* Sr₂Ag₂NiO₂Se₂ (space group I4/mmm): BEEF-vdW density of states N(E) averaged over approximately EF ± 0.4 eV 0.560 states/eV per atom, spin polarisation near the Fermi level -23.87 %, maximum local spin moment 0.334 Bohr magnetons
* tungsten diphosphide (space group C2/m), Al_W defect, 1 in 12: rev-vdW-DF2 density of states N(E) averaged over approximately EF ± 0.4 eV 0.323 states/eV per atom
* IrInO₄ (space group P2/c), In_Ir⁰ defect, 24-atom cell: vdW-DF2 density of states N(E) averaged over approximately EF ± 0.4 eV 0.589 states/eV per atom
* Mg₃PtAl₃Ge₂ (space group P6̄2m), Pb_Ge defect, 1 in 6: r²SCAN density of states N(E) averaged over approximately EF ± 0.4 eV 0.203 states/eV per atom